Relaxed structures from a DFT study of interstitial Fe in Ga3AlP4 (P-43m)

They can include metastable forms and reference structures, such as a clean host or a free molecule. Learned potentials proposed many of the starting structures, and made any amorphous part.

A periodic cell (Al6FeGa18P24, charge +2, atomic moments summing to 3.6 μB), relaxed in r2SCAN:
49
Lattice="-5.4595 -5.4595 5.4595 -5.4595 5.4595 5.4595 -5.4595 0 -10.9189" pbc="T T T"
P -6.821 1.337 -6.835
Ga -8.185 -2.629 -5.466
Ga -8.186 2.645 -5.46
Al -5.453 0.005 -5.447
P -9.553 -4.091 -4.095
P -6.805 -1.356 -4.081
P -9.553 1.337 -4.087
Ga -10.856 2.76 -2.767
Ga -10.974 -2.7 -2.697
Ga -8.166 0.001 -2.724
Ga -2.732 -0.012 -2.728
Ga -5.377 2.685 -2.69
P -6.808 -4.078 -1.358
P -9.529 -1.389 -1.389
P -4.096 -1.36 -1.366
P -12.275 1.372 -1.369
P -6.816 1.376 -1.371
P -9.557 4.085 -1.341
Ga -8.173 -2.728 0.009
Fe -13.649 -0.003 -0.004
Al -10.82 -0.005 -0.006
Al -5.457 0.001 -0.002
Al -0.098 -0.003 0.002
Ga -8.176 2.719 0.002
P -9.532 -4.101 1.351
P -12.267 -1.368 1.37
P -6.818 -1.36 1.362
P -9.539 1.376 1.377
P -4.096 1.375 1.369
P -6.831 4.108 1.353
Ga -5.466 -2.728 2.721
Ga -8.182 -0.01 2.722
Ga -2.746 -0.001 2.721
Ga -10.907 2.732 2.734
Ga -5.534 2.686 2.683
Ga -13.637 -0.002 2.822
P -6.836 -4.083 4.078
P -9.541 -1.35 4.101
P -4.111 -1.355 4.077
P -6.838 1.359 4.103
P -4.102 4.095 4.087
Al -5.463 0.004 5.446
Ga -8.199 2.731 5.444
Ga -8.199 -2.74 5.453
Al -10.916 -0.001 5.457
P -6.82 -1.375 6.798
P -9.565 1.383 6.811
P -6.844 4.069 6.844
Ga -8.19 0.008 8.092

A periodic cell (Al6FeGa18P24, charge +4, atomic moments summing to 2.2 μB), relaxed in r2SCAN with forces of up to 0.10 eV/Å left:
49
Lattice="-5.4595 -5.4595 5.4595 -5.4595 5.4595 5.4595 -5.4595 0 -10.9189" pbc="T T T"
P -6.814 1.342 -6.84
Ga -8.18 -2.611 -5.463
Ga -8.187 2.609 -5.457
Al -5.456 0.005 -5.448
P -9.551 -4.095 -4.108
P -6.797 -1.356 -4.077
P -9.565 1.335 -4.075
Ga -10.839 2.8 -2.796
Ga -10.977 -2.674 -2.679
Ga -8.162 -0.008 -2.727
Ga -2.741 -0.016 -2.727
Ga -5.331 2.639 -2.642
P -6.801 -4.074 -1.363
P -9.515 -1.384 -1.383
P -4.1 -1.357 -1.371
P -6.831 1.378 -1.374
P -14.993 -1.335 -1.34
P -12.309 1.337 -1.339
P -9.557 4.084 -1.332
Ga -8.168 -2.73 0.002
Fe -13.66 0.008 0.005
Al -10.778 -0.003 0.002
Al -5.458 -0.008 -0.002
Al -0.123 -0.011 0.002
Ga -8.171 2.721 0.004
P -9.532 -4.094 1.34
P -12.303 -1.337 1.332
P -6.819 -1.364 1.361
P -1.411 -1.388 1.393
P -9.523 1.384 1.385
P -4.088 1.376 1.365
P -6.826 4.119 1.359
Ga -5.564 2.648 2.64
Ga -5.477 -2.734 2.718
Ga -8.162 -0.008 2.717
Ga -2.757 0.004 2.73
Ga -10.897 2.726 2.734
Ga -13.63 -0.008 2.84
P -6.844 -4.086 4.072
P -4.119 -1.361 4.075
P -9.535 -1.335 4.095
P -6.834 1.372 4.119
Ga -8.195 -2.743 5.447
Al -5.462 -0.002 5.445
Ga -8.21 2.733 5.443
Al -10.917 -0.004 5.452
P -6.816 -1.381 6.792
P -9.577 1.385 6.811
Ga -8.191 0.002 8.05

A periodic cell (Al6FeGa18P24, charge +4, atomic moments summing to 3.6 μB), relaxed in r2SCAN:
49
Lattice="-5.4595 -5.4595 5.4595 -5.4595 5.4595 5.4595 -5.4595 0 -10.9189" pbc="T T T"
P -6.799 1.345 -6.86
Ga -8.176 -2.593 -5.473
Al -5.435 0.016 -5.459
Ga -8.173 2.613 -5.477
P -9.536 -4.09 -4.121
P -6.784 -1.339 -4.09
P -9.548 1.345 -4.091
Ga -10.841 2.801 -2.806
Ga -10.962 -2.657 -2.686
Ga -8.146 0.009 -2.734
Ga -2.733 -0.009 -2.74
Ga -5.343 2.667 -2.66
P -6.786 -4.062 -1.371
P -9.498 -1.368 -1.394
P -14.989 -1.337 -1.36
P -4.087 -1.346 -1.377
P -12.273 1.375 -1.365
P -6.811 1.39 -1.379
P -9.549 4.094 -1.351
Ga -8.153 -2.72 -0.005
Fe -13.634 0.025 -0.015
Al -10.775 0.01 -0.009
Al -5.446 0.003 -0.012
Al -0.115 0.005 -0.02
Ga -8.161 2.732 -0.013
P -9.523 -4.072 1.337
P -12.28 -1.339 1.33
P -6.82 4.131 1.346
P -1.389 -1.374 1.367
P -6.803 -1.347 1.354
P -9.511 1.4 1.373
P -4.078 1.39 1.352
Ga -5.545 2.667 2.634
Ga -5.464 -2.728 2.706
Ga -8.156 -0.001 2.709
Ga -2.741 0.005 2.704
Ga -10.883 2.736 2.725
Ga -13.621 0.004 2.837
P -6.838 -4.065 4.057
P -9.527 -1.325 4.085
P -4.106 -1.34 4.06
P -6.823 1.385 4.096
Ga -8.187 -2.73 5.441
Al -10.904 0.003 5.446
Al -5.455 0.012 5.432
Ga -8.193 2.737 5.433
P -6.804 -1.366 6.782
P -9.562 1.398 6.799
Ga -8.184 0.01 8.053

A periodic cell (Al6FeGa18P24, atomic moments summing to 3.2 μB), relaxed in r2SCAN:
49
Lattice="-5.4595 -5.4595 5.4595 -5.4595 5.4595 5.4595 -5.4595 0 -10.9189" pbc="T T T"
P -6.81 1.35 -6.844
Ga -8.167 -2.644 -5.487
Al -5.461 0.006 -5.458
Ga -8.176 2.667 -5.453
P -9.542 -4.103 -4.108
P -6.812 -1.345 -4.08
P -9.555 1.336 -4.094
P -4.073 1.349 -4.1
Ga -10.863 2.777 -2.781
Ga -10.928 -2.693 -2.714
Ga -8.19 -0.007 -2.718
Ga -2.724 -0.017 -2.733
Ga -5.399 2.674 -2.694
P -6.807 -4.074 -1.353
P -4.096 -1.372 -1.367
P -12.258 1.42 -1.41
P -6.824 1.36 -1.358
P -9.555 4.1 -1.351
P -9.556 -1.359 -1.348
Ga -8.187 -2.73 0.007
Fe -13.613 0.006 -0.002
Al -10.916 0.011 -0.004
Al -5.46 -0.007 -0.005
Al -0.062 -0.005 -0.012
Ga -8.187 2.717 0.002
P -4.087 1.348 1.347
P -12.277 -1.403 1.401
P -6.826 -1.366 1.362
P -1.38 -1.369 1.362
P -9.558 1.365 1.368
P -6.819 4.078 1.357
Ga -5.468 -2.728 2.723
Ga -8.193 -0.002 2.727
Ga -2.732 -0.006 2.726
Ga -10.909 2.727 2.727
Ga -5.468 2.686 2.689
Ga -13.62 -0.015 2.798
P -6.838 -4.082 4.078
P -9.548 -1.369 4.105
P -4.117 -1.344 4.083
P -6.832 1.365 4.089
P -4.115 4.093 4.104
Ga -8.196 2.72 5.448
Ga -8.193 -2.738 5.459
Al -10.921 -0.004 5.46
Al -5.475 0.003 5.458
P -6.829 -1.362 6.822
P -9.573 1.377 6.816
Ga -8.178 0.029 8.142

A periodic cell (Al6FeGa18P24, charge -2), relaxed in r2SCAN with forces of up to 0.16 eV/Å left:
49
Lattice="-5.4595 -5.4595 5.4595 -5.4595 5.4595 5.4595 -5.4595 0 -10.9189" pbc="T T T"
Ga -8.149 -0.016 -8.203
P -9.503 -1.375 -6.818
P -6.821 1.359 -6.813
Al -10.88 -0.018 -5.457
Al -5.437 -0.003 -5.469
Ga -8.177 -2.751 -5.405
Ga -8.186 2.702 -5.439
P -12.26 -1.37 -4.103
P -6.801 -1.349 -4.088
P -9.569 1.368 -4.067
P -12.233 4.111 -4.125
P -9.646 -4.03 -4.028
Ga -10.913 -2.682 -2.663
Ga -5.453 -2.72 -2.721
Ga -8.183 0.001 -2.726
Ga -2.712 0.014 -2.74
Ga -10.947 2.737 -2.686
P -6.815 -4.089 -1.362
P -4.071 -1.353 -1.363
P -14.951 -1.339 -1.356
P -12.276 1.316 -1.383
P -9.52 4.106 -1.376
P -9.538 -1.324 -1.317
P -6.818 1.361 -1.347
Ga -8.171 -2.719 0.006
Al -16.281 0.041 0.011
Al -10.948 0.019 0.033
Al -5.438 0.007 0.007
Ga -8.182 2.744 0.006
Fe -13.633 0.256 0.203
P -9.545 -4.088 1.362
P -12.278 -1.385 1.351
P -6.801 -1.35 1.38
P -9.547 1.379 1.375
P -4.064 1.366 1.361
P -6.8 4.101 1.368
Ga -10.931 -2.711 2.731
Ga -13.645 0.045 2.697
Ga -8.173 0.021 2.736
Ga -5.437 -2.718 2.752
Ga -5.411 2.747 2.756
P -6.794 -4.106 4.095
P -9.532 -1.353 4.098
P -6.794 1.363 4.109
Ga -8.153 -2.731 5.452
Al -10.908 0.012 5.454
Ga -8.158 2.743 5.468
P -9.556 1.388 6.813
Ga -8.173 0.014 8.154

A periodic cell (Al6FeGa18P24, charge -2, atomic moments summing to 2 μB), relaxed in r2SCAN with forces of up to 0.13 eV/Å left:
49
Lattice="-5.4595 -5.4595 5.4595 -5.4595 5.4595 5.4595 -5.4595 0 -10.9189" pbc="T T T"
Ga -8.162 -0.01 -8.195
P -6.813 1.369 -6.831
Ga -8.185 -2.708 -5.463
Al -10.906 0.003 -5.456
Al -5.464 0.001 -5.464
Ga -8.186 2.729 -5.465
P -9.547 -4.079 -4.074
P -12.273 -1.36 -4.103
P -6.821 -1.353 -4.088
P -4.08 1.35 -4.094
P -9.557 1.372 -4.093
Ga -10.908 -2.697 -2.716
Ga -8.212 -0.009 -2.729
Ga -2.703 0.001 -2.729
Ga -5.465 2.685 -2.718
Ga -10.928 2.759 -2.745
P -6.814 -4.082 -1.359
P -4.084 -1.37 -1.371
P -12.285 1.374 -1.393
P -9.56 4.101 -1.363
P -9.574 -1.338 -1.333
P -6.835 1.339 -1.348
Ga -8.196 -2.728 -0.002
Al -16.303 0.006 -0.009
Fe -13.639 0.001 0.003
Al -10.985 0.006 0.007
Al -5.455 -0.012 -0.002
Ga -8.196 2.721 -0.002
P -4.079 1.341 1.346
P -12.282 -1.376 1.395
P -6.825 -1.37 1.366
P -9.574 1.363 1.356
P -6.814 4.076 1.354
Ga -5.463 -2.731 2.732
Ga -8.208 0.002 2.722
Ga -10.912 2.729 2.727
Ga -5.452 2.686 2.715
Ga -13.642 0.002 2.753
P -6.799 -4.1 4.103
P -9.557 -1.382 4.096
P -4.093 -1.352 4.085
P -6.834 1.348 4.093
Ga -8.178 -2.739 5.453
Al -10.916 0 5.456
Ga -8.177 2.731 5.458
P -9.563 1.38 6.814
P -6.8 4.12 6.79
Ga -8.191 0.001 8.155
P -9.55 -1.374 9.519

A periodic cell (Al6FeGa18P24, charge -1, atomic moments summing to 1.6 μB), relaxed in r2SCAN with forces of up to 0.14 eV/Å left:
49
Lattice="-5.4595 -5.4595 5.4595 -5.4595 5.4595 5.4595 -5.4595 0 -10.9189" pbc="T T T"
Ga -8.171 -0.009 -8.194
P -6.822 1.369 -6.824
Ga -8.186 -2.737 -5.462
Al -10.906 0 -5.463
Al -5.465 -0.001 -5.457
Ga -8.187 2.732 -5.464
P -9.555 -4.099 -4.069
P -12.268 -1.373 -4.107
P -6.825 -1.37 -4.094
P -9.554 1.373 -4.095
Ga -10.906 -2.722 -2.718
Ga -8.203 -0.008 -2.732
Ga -2.713 0.003 -2.732
Ga -10.933 2.737 -2.74
Ga -5.468 2.706 -2.725
P -6.815 -4.082 -1.362
P -4.085 -1.361 -1.371
P -6.836 1.346 -1.354
P -12.278 1.354 -1.394
P -9.565 4.086 -1.359
P -9.568 -1.348 -1.346
Ga -8.193 -2.721 -0.005
Al -16.322 0.004 -0.012
Fe -13.642 0.006 -0.002
Al -10.966 0.002 0.008
Al -5.455 -0.009 -0.002
Ga -8.194 2.728 0.003
P -4.077 1.35 1.35
P -9.546 -4.1 1.36
P -12.28 -1.365 1.396
P -6.826 -1.361 1.367
P -9.567 1.364 1.358
P -6.818 4.093 1.358
Ga -5.461 -2.726 2.731
Ga -8.2 0.003 2.725
Ga -10.911 2.734 2.725
Ga -5.449 2.706 2.72
Ga -13.646 -0.002 2.766
P -6.805 -4.098 4.097
P -9.555 -1.366 4.094
P -4.088 -1.369 4.089
P -6.826 1.357 4.096
Ga -8.178 -2.731 5.449
Al -10.915 0.002 5.457
Ga -8.178 2.738 5.46
P -9.558 1.379 6.816
P -6.804 4.112 6.801
Ga -8.187 -0.004 8.146
P -9.553 -1.363 9.517

A periodic cell (Al6FeGa18P24, charge +1, atomic moments summing to 2.8 μB), relaxed in r2SCAN:
49
Lattice="-5.4595 -5.4595 5.4595 -5.4595 5.4595 5.4595 -5.4595 0 -10.9189" pbc="T T T"
P -6.815 1.352 -6.837
Ga -8.174 -2.655 -5.482
Al -5.461 0.003 -5.452
Ga -8.179 2.662 -5.451
P -9.55 -4.11 -4.107
P -6.815 -1.357 -4.082
P -9.555 1.342 -4.091
Ga -10.866 2.766 -2.773
Ga -10.932 -2.713 -2.713
Ga -8.184 -0.004 -2.72
Ga -2.73 -0.016 -2.733
Ga -5.391 2.695 -2.698
P -6.811 -4.078 -1.356
P -9.55 -1.369 -1.36
P -4.098 -1.366 -1.368
P -12.262 1.413 -1.402
P -6.82 1.369 -1.37
P -9.553 4.091 -1.345
Ga -8.182 -2.725 0.007
Fe -13.618 0 -0.005
Al -10.897 0.009 -0.003
Al -5.459 -0.004 -0.006
Al -0.082 -0.007 -0.012
Ga -8.183 2.718 0.002
P -9.536 -4.106 1.354
P -12.277 -1.401 1.398
P -6.82 -1.361 1.364
P -1.387 -1.378 1.373
P -9.553 1.365 1.368
P -4.088 1.357 1.355
P -6.825 4.095 1.356
Ga -5.465 -2.731 2.723
Ga -8.184 -0.001 2.723
Ga -2.739 -0.002 2.728
Ga -10.912 2.727 2.727
Ga -5.478 2.702 2.69
Ga -13.622 -0.016 2.804
P -6.843 -4.083 4.078
P -9.54 -1.351 4.104
P -4.113 -1.355 4.083
P -6.825 1.369 4.092
P -4.116 4.095 4.103
Ga -8.197 2.725 5.447
Ga -8.194 -2.733 5.458
Al -10.919 -0.001 5.46
Al -5.47 0.003 5.452
P -6.822 -1.372 6.815
P -9.564 1.374 6.817
Ga -8.174 0.024 8.133

A periodic cell (Al6FeGa18P24, charge +3, atomic moments summing to 4.2 μB), relaxed in r2SCAN:
49
Lattice="-5.4595 -5.4595 5.4595 -5.4595 5.4595 5.4595 -5.4595 0 -10.9189" pbc="T T T"
P -6.812 1.331 -6.843
Ga -8.186 -2.598 -5.462
Ga -8.187 2.618 -5.463
Al -5.451 0.007 -5.443
P -9.551 -4.104 -4.105
P -6.797 -1.358 -4.075
P -9.56 1.332 -4.08
Ga -10.852 2.793 -2.794
Ga -10.978 -2.668 -2.673
Ga -8.16 0.003 -2.725
Ga -2.74 -0.013 -2.726
Ga -5.37 2.666 -2.664
P -6.802 -4.078 -1.352
P -15.007 -1.355 -1.355
P -9.51 -1.385 -1.382
P -4.099 -1.361 -1.367
P -12.281 1.357 -1.357
P -6.823 1.372 -1.367
P -9.561 4.077 -1.334
Ga -8.166 -2.732 0.019
Fe -13.643 0.014 -0.005
Al -10.791 -0.001 0.001
Al -5.458 -0.005 -0.002
Al -0.123 -0.001 -0.004
Ga -8.169 2.716 0.01
P -9.538 -4.095 1.352
P -12.289 -1.355 1.352
P -6.815 -1.362 1.364
P -1.404 -1.388 1.379
P -9.531 1.379 1.386
P -4.09 1.37 1.362
P -6.83 4.112 1.359
Ga -5.471 -2.733 2.718
Ga -8.172 -0.012 2.721
Ga -2.753 0.002 2.72
Ga -10.903 2.727 2.738
Ga -5.542 2.665 2.658
Ga -13.642 0.003 2.85
P -6.842 -4.081 4.071
P -4.117 -1.358 4.072
P -9.542 -1.347 4.096
P -6.834 1.366 4.103
Ga -8.204 -2.744 5.444
Al -5.463 0.007 5.44
Ga -8.207 2.726 5.435
Al -10.916 -0.009 5.458
P -6.813 -1.383 6.788
P -9.571 1.381 6.808
Ga -8.19 0.002 8.064

A periodic cell (Al6FeGa18P24, charge +3, atomic moments summing to 4.2 μB), relaxed in r2SCAN:
49
Lattice="-5.4595 -5.4595 5.4595 -5.4595 5.4595 5.4595 -5.4595 0 -10.9189" pbc="T T T"
P -6.803 1.284 -6.897
Ga -8.189 2.667 -5.635
Ga -8.209 -2.775 -5.505
Al -5.493 -0.016 -5.455
P -9.57 -4.138 -4.15
P -6.801 -1.457 -4.146
P -9.537 1.315 -4.115
P -4.045 1.284 -4.146
Ga -10.924 -2.78 -2.786
Ga -8.184 -0.187 -2.762
Ga -11.061 2.664 -2.771
Fe -8.173 2.686 -2.769
Ga -2.7 -0.063 -2.743
P -9.565 -1.46 -1.379
P -4.082 -1.411 -1.405
P -12.32 1.283 -1.38
P -6.828 1.316 -1.41
P -9.542 4.019 -1.408
Al -10.87 -0.014 -0.076
Ga -8.156 -2.78 -0.024
Al -5.394 -0.096 0.019
Ga -8.182 2.668 0.105
P -12.283 -1.434 1.339
P -6.814 -1.418 1.333
P -4.08 1.331 1.327
P -6.793 4.051 1.346
P -9.563 1.283 1.37
Ga -10.761 -2.789 2.698
Ga -5.449 -2.79 2.696
Ga -8.153 -0.066 2.707
Ga -2.745 -0.066 2.676
Ga -13.643 0.085 2.699
Ga -10.898 2.684 2.714
Ga -5.453 2.656 2.693
P -4.112 4.054 4.041
P -6.812 -4.144 4.055
P -9.517 -1.406 4.083
P -4.085 -1.411 4.055
P -12.249 1.323 4.08
P -6.819 1.326 4.062
Ga -8.157 -2.795 5.425
Al -10.898 -0.056 5.434
Al -5.507 -0.098 5.373
Ga -8.204 2.659 5.421
Al -5.467 5.404 5.414
P -6.819 -1.412 6.799
P -9.553 1.314 6.792
P -6.844 4.047 6.763
Ga -8.201 -0.061 8.13

A periodic cell (Al6FeGa18P24, charge +2, atomic moments summing to 3.6 μB), relaxed in r2SCAN:
49
Lattice="-5.4595 -5.4595 5.4595 -5.4595 5.4595 5.4595 -5.4595 0 -10.9189" pbc="T T T"
P -6.806 1.337 -6.848
Al -5.446 -0.033 -5.492
Ga -8.167 2.696 -5.488
Ga -8.176 -2.772 -5.39
P -9.524 1.303 -4.15
P -9.553 -4.147 -4.101
P -6.801 -1.388 -4.12
P -4.098 1.341 -4.132
Ga -10.905 -2.765 -2.752
Ga -8.168 -0.039 -2.753
Ga -2.745 -0.034 -2.786
Ga -10.802 2.694 -2.775
Ga -5.458 2.699 -2.768
P -9.543 -1.397 -1.414
P -4.108 -1.383 -1.414
P -12.271 1.326 -1.4
P -6.816 1.336 -1.406
P -9.529 4.067 -1.385
Ga -8.201 -2.771 -0.043
Al -10.863 -0.058 -0.012
Al -5.468 -0.032 -0.043
Ga -8.169 2.685 -0.037
P -12.275 -1.391 1.321
P -6.844 -1.389 1.311
P -9.545 1.347 1.325
P -4.111 1.344 1.311
P -6.829 4.064 1.337
Ga -5.577 -2.772 2.69
Ga -13.622 -0.047 2.701
Ga -8.208 -0.037 2.682
Ga -2.725 0.07 2.683
Ga -10.912 2.685 2.692
Ga -5.467 2.701 2.679
P -6.817 1.316 4.029
P -6.849 -4.156 4.077
P -9.555 -1.387 4.058
P -4.097 -1.401 4.07
P -12.286 1.347 4.054
P -4.098 4.029 4.069
Ga -8.191 2.695 5.318
Ga -8.207 -2.757 5.412
Al -10.972 -0.061 5.388
Al -5.503 -0.009 5.448
P -6.811 -1.433 6.777
P -9.557 1.321 6.786
P -6.81 4.062 6.779
Fe -8.209 2.711 8.148
Ga -8.179 -0.137 8.156
Al -10.868 -0.009 10.856

A periodic cell (Al6FeGa18P24, charge +1, atomic moments summing to 2.8 μB), relaxed in r2SCAN:
49
Lattice="-5.4595 -5.4595 5.4595 -5.4595 5.4595 5.4595 -5.4595 0 -10.9189" pbc="T T T"
P -6.812 1.377 -6.852
Ga -8.207 -2.713 -5.457
Al -5.457 0.022 -5.467
Fe -10.574 2.714 -5.474
Ga -8.118 2.751 -5.482
P -9.556 -4.082 -4.1
P -6.807 -1.367 -4.121
P -9.579 1.288 -4.012
Ga -13.58 0.062 -2.792
Ga -10.903 -2.707 -2.746
Ga -8.104 -0.035 -2.698
Ga -2.747 0.019 -2.742
Ga -10.932 2.746 -2.67
P -6.83 -4.077 -1.378
P -9.549 -1.35 -1.372
P -4.125 -1.335 -1.391
P -6.814 1.399 -1.366
P -9.554 4.127 -1.378
P -12.295 1.387 -1.348
Ga -8.195 -2.722 -0.01
Al -10.905 0.019 -0.011
Al -5.475 0.016 -0.01
Ga -8.209 2.744 -0.024
P -4.107 1.372 1.35
P -6.863 4.123 1.331
P -9.56 -4.075 1.354
P -6.823 -1.357 1.351
P -12.274 -1.34 1.356
P -9.548 1.383 1.357
Ga -5.486 2.761 2.642
Ga -10.912 -2.713 2.716
Ga -5.473 -2.72 2.722
Ga -13.646 0.018 2.716
Ga -8.2 -0.01 2.701
Ga -2.75 0.026 2.73
Ga -10.922 2.729 2.716
P -6.862 -4.059 4.077
P -4.093 -1.364 4.074
P -9.567 -1.337 4.089
P -6.83 1.405 4.106
Al -5.48 -5.38 5.43
Ga -8.225 -2.713 5.442
Al -10.935 0.02 5.447
Ga -8.266 2.753 5.436
Al -5.467 -0.041 5.45
P -6.837 -1.38 6.804
P -9.573 1.38 6.818
P -6.822 4.096 6.789
P -9.579 -1.267 9.452

A periodic cell (Al6FeGa18P24, atomic moments summing to 2.1 μB), relaxed in r2SCAN:
49
Lattice="-5.4595 -5.4595 5.4595 -5.4595 5.4595 5.4595 -5.4595 0 -10.9189" pbc="T T T"
P -9.535 -1.351 -6.83
P -6.817 1.368 -6.842
Ga -8.164 -2.714 -5.474
Al -10.898 0.005 -5.454
Al -5.449 0.028 -5.46
Ga -8.153 2.743 -5.463
Fe -2.688 0.019 -5.197
P -9.549 -4.069 -4.119
P -12.26 -1.358 -4.093
P -6.792 -1.364 -4.105
P -9.529 1.387 -4.109
P -12.26 4.106 -4.109
Ga -8.164 0.011 -2.766
Ga -10.906 -2.727 -2.732
Ga -13.626 0.011 -2.743
Ga -2.711 0 -2.735
Ga -10.898 2.748 -2.733
P -6.829 -4.083 -1.362
P -4.067 -1.361 -1.37
P -14.977 -1.34 -1.353
P -9.542 -1.332 -1.404
P -6.802 1.347 -1.382
P -12.263 1.378 -1.374
P -9.497 4.123 -1.356
Ga -8.183 -2.641 -0.012
Al -10.903 0.006 -0.016
Al -5.426 0.013 -0.004
Ga -8.159 2.665 0
P -9.594 -4 1.33
P -12.251 -1.354 1.359
P -6.792 -1.338 1.362
P -9.544 1.351 1.362
P -4.066 1.374 1.362
P -6.749 4 1.351
Ga -5.447 -2.718 2.728
Ga -13.63 0.026 2.675
Ga -8.166 0.007 2.727
Ga -2.711 0 2.713
Ga -10.885 2.73 2.723
Ga -10.915 -2.696 2.777
Ga -5.399 2.714 2.781
P -6.823 -4.078 4.078
P -9.528 -1.341 4.103
P -6.804 1.363 4.104
Al -5.453 -5.439 5.442
Ga -8.171 -2.713 5.46
Al -10.903 0.004 5.481
Ga -8.168 2.733 5.458
P -9.54 1.381 6.828

A periodic cell (Al6FeGa18P24, atomic moments summing to 2 μB), relaxed in r2SCAN with forces of up to 0.17 eV/Å left:
49
Lattice="-5.4595 -5.4595 5.4595 -5.4595 5.4595 5.4595 -5.4595 0 -10.9189" pbc="T T T"
Ga -8.148 -0.009 -8.189
P -9.508 -1.366 -6.812
P -6.781 1.351 -6.825
Ga -8.156 -2.766 -5.466
Al -10.898 -0.017 -5.461
Al -5.427 -0.031 -5.467
Ga -8.167 2.697 -5.47
Al -10.886 5.439 -5.455
P -9.522 -4.114 -4.093
P -12.251 -1.381 -4.095
P -6.796 -1.398 -4.117
P -4.073 1.333 -4.095
P -9.547 1.352 -4.11
P -12.249 4.081 -4.085
Ga -8.15 -0.006 -2.8
Ga -10.872 -2.732 -2.722
Ga -5.448 -2.693 -2.68
Ga -2.696 -0.015 -2.731
Ga -10.891 2.71 -2.726
P -14.983 -1.382 -1.364
P -12.273 1.341 -1.392
P -6.768 1.325 -1.446
P -9.514 4.064 -1.366
P -4.05 -1.363 -1.347
P -9.488 -1.342 -1.336
Ga -8.149 -2.806 -0.005
Al -10.944 -0.014 -0.003
Al -5.422 0 0.014
Ga -8.135 2.722 0.008
Fe -7.955 0.263 0.352
P -12.264 -1.409 1.35
P -6.771 -1.458 1.35
P -9.652 1.352 1.393
P -4.058 1.356 1.376
P -6.784 4.085 1.365
Ga -10.854 -2.715 2.719
Ga -13.617 -0.038 2.712
Ga -5.431 2.715 2.731
Ga -5.397 -2.748 2.767
Ga -8.155 0.003 2.784
P -6.789 -4.117 4.098
P -9.504 -1.386 4.112
P -12.254 1.327 4.073
P -6.79 1.363 4.109
Ga -8.146 -2.758 5.47
Al -10.887 -0.013 5.454
Ga -8.158 2.719 5.475
P -9.529 1.349 6.819
Ga -8.174 -0.026 8.174

A periodic cell (Al6FeGa18P24, charge -1, atomic moments summing to 1.7 μB), relaxed in r2SCAN:
49
Lattice="-5.4595 -5.4595 5.4595 -5.4595 5.4595 5.4595 -5.4595 0 -10.9189" pbc="T T T"
P -6.809 -1.355 -9.552
Ga -8.16 0.026 -8.192
P -9.534 -1.326 -6.83
P -6.788 1.383 -6.828
Ga -8.173 -2.716 -5.506
Al -10.897 0.021 -5.458
Al -5.456 0.008 -5.451
Ga -8.159 2.75 -5.465
P -9.55 -4.086 -4.164
P -6.79 -1.371 -4.093
P -12.255 -1.344 -4.098
P -9.524 1.377 -4.1
Ga -10.884 -2.713 -2.741
Fe -8.263 -2.696 -2.711
Ga -13.622 0.014 -2.737
Ga -8.172 0.023 -2.723
Ga -2.704 0.018 -2.733
Ga -10.885 2.75 -2.736
P -14.988 -1.351 -1.374
P -4.069 -1.341 -1.359
P -12.254 1.379 -1.38
P -6.795 1.385 -1.368
P -9.54 4.123 -1.364
P -6.789 -4.072 -1.336
P -9.537 -1.332 -1.312
Ga -8.168 -2.715 0.044
Al -16.363 -0.009 -0.002
Al -10.912 0.018 0
Al -5.437 0.024 -0.003
Ga -8.176 2.741 -0.011
P -9.541 -4.089 1.372
P -12.271 -1.335 1.369
P -6.787 -1.341 1.371
P -9.533 1.375 1.359
P -4.068 1.386 1.356
P -6.806 4.102 1.359
Ga -10.9 -2.709 2.725
Ga -5.428 -2.712 2.732
Ga -13.636 0.034 2.729
Ga -8.165 0.021 2.725
Ga -10.874 2.736 2.738
Ga -5.432 2.745 2.722
P -6.795 -4.08 4.09
P -9.528 -1.349 4.092
P -6.8 1.387 4.092
Ga -8.156 -2.713 5.453
Al -10.899 0.013 5.458
Ga -8.172 2.741 5.459
P -9.533 1.381 6.824

A periodic cell (Al6FeGa18P24, charge -2, atomic moments summing to 2 μB), relaxed in r2SCAN with forces of up to 0.28 eV/Å left:
49
Lattice="-5.4595 -5.4595 5.4595 -5.4595 5.4595 5.4595 -5.4595 0 -10.9189" pbc="T T T"
P -9.517 -1.401 -6.809
P -6.81 1.316 -6.821
P -9.524 4.079 -6.794
Al -10.888 -0.046 -5.457
Ga -8.17 -2.785 -5.437
Al -5.446 -0.034 -5.448
Ga -8.171 2.677 -5.449
P -9.552 -4.145 -4.084
P -12.243 -1.391 -4.079
P -6.796 -1.419 -4.083
P -9.529 1.318 -4.074
P -4.094 1.333 -4.081
P -12.218 3.978 -4.099
Ga -10.899 -2.781 -2.714
Ga -13.623 -0.054 -2.719
Ga -8.162 -0.043 -2.717
Ga -2.694 -0.031 -2.727
Ga -10.879 2.675 -2.671
Ga -5.446 2.69 -2.709
P -9.533 -1.417 -1.349
P -4.031 -1.383 -1.313
P -12.263 1.31 -1.335
P -6.79 1.313 -1.349
P -9.517 4.051 -1.329
Ga -8.169 -2.782 0.014
Al -10.896 -0.046 0.021
Ga -8.152 2.669 0.022
Al -5.406 -0.025 0.054
Fe -2.659 -0.039 0.241
P -12.265 -1.414 1.378
P -6.794 -1.405 1.358
P -9.533 1.318 1.375
P -4.13 1.399 1.391
P -6.802 4.064 1.378
Ga -5.437 -2.741 2.745
Ga -8.156 -0.059 2.725
Ga -13.634 -0.032 2.739
Ga -2.731 -0.045 2.72
Ga -10.878 2.693 2.758
Ga -5.446 2.739 2.783
P -6.799 -4.124 4.092
P -9.534 -1.392 4.099
P -12.264 1.321 4.107
P -6.799 1.298 4.093
Ga -8.17 -2.736 5.486
Al -10.896 -0.049 5.477
Ga -8.154 2.626 5.484
Al -5.476 5.41 5.46
P -9.544 1.301 6.85
